{"compound": "MgSe2O5", "space_group": "Pbcn", "system": "(010) surface, ending in 2 O over 2 Se and MgO3", "method": "r²SCAN", "direction-averaged surface stress (tensile positive) [N/m]": 1.6}
{"compound": "La3CrN5", "space_group": "I4/mcm", "system": "(100) surface, ending in La over 2 N", "method": "r²SCAN", "remark": "The ionisation energy lies outside the usual range, so it may be wrong", "direction-averaged surface stress (tensile positive) [N/m]": 1.1}